First-principles data

| crystal | space group | system | functional | lattice constant a [Å] | density [g/cm³] | mean distance to the nearest neighbour [Å] | shortest distance from N to its first shell of neighbours [Å] | longest distance from N to its first shell of neighbours [Å] | change in volume [%] |
|---|---|---|---|---|---|---|---|---|---|
| InB$_3$N$_4$ | P$\bar{4}$3m | pressurized to 12 GPa | DFT (r2SCAN) | 3.959 | 5.440 | 1.688 | 1.651 | 1.651 | -3.893 |